| Crystal | Space group | System | Method | Remark | Electron affinity [eV] |
|---|---|---|---|---|---|
| WMoS3Se | No. 26 | 2D slab, number of layers: 1 | r2SCAN+D3(BJ)-ATM | doubtful | 4.28 |
| CaAg2S2 | P-3m1 | (11-20) surface, 8.3 Å film | HISS | - | 3.12 |
| Cd3O2Cl2(001) surface | No. 14 | 14.9 Å thin film | DFT (LDA) | - | 4.91 |
| Pb2CdSTe2(11-20) surface | No. 164 | 4.3 Å thin film | DFT (r2SCAN) | - | 3.66 |
| SrCrMn2F8(100) surface | No. 65 | 10.5 Å thin film | hybrid DFT (HSE06) | not the ground state | 2.79 |
| MgSnN2(100) surface | No. 33 | 11.8 Å thin film | MS1 | - | 4.25 |
| RbSnCl2I | P-1 | (110) surface, 13.8 Å film | hybrid DFT (HSE06) | - | 2.84 |
| Ga2PAs(010) surface | No. 11 | 13.7 Å thin film | hybrid DFT (HSE06) | - | 4.14 |
| SbSeCl | P21/m | sheet, 1 layer | rVV10 | - | 5.03 |
| KBaSb | F-43m | (110) surface, 8.6 Å film | DFT (LDA) | - | 2.70 |
| TlI3(001) surface | No. 62 | 4.8 Å thin film | DFT (PBEsol) | - | 4.23 |
| YScO4 | Cm | (010) surface, 5.3 Å film | DFT (PBEsol) | - | 1.58 |